PBEsol on r²SCAN+rVV10 geometries gives a substrate-free film comprising 2 (111) cation planes of the cubic ZrO₂ crystal (P4̄3m) (bare) (remark: not checked against measurements) an energy of the uncleaved crystal above the bulk monoclinic phase (space group P21/c) of 100.1 meV per cation.

PBEsol on r²SCAN+rVV10 geometries predicts that a free-standing (111) slab of polar orthorhombic (Pca21) HfO₂ with 5 cation layers (polar axis c, with 3 H2O taken up on each face per 45 Å² cell) (remark: not checked against measurements) has an energy of the uncleaved crystal above the bulk monoclinic phase (space group P21/c) of 60.0 meV per cation.

r²SCAN+rVV10 gives a free-standing (101) slab of polar orthorhombic (Pca21) Hf₀.₅Zr₀.₅O₂ with 8 cation layers (polar axis c, Hf and Zr in alternate planes, with 3 × (O replaced by NH) on each face per 37 Å² cell) (remark: not checked against measurements) an energy of the uncleaved crystal above the bulk monoclinic phase (space group P21/c) of 38.7 meV per cation.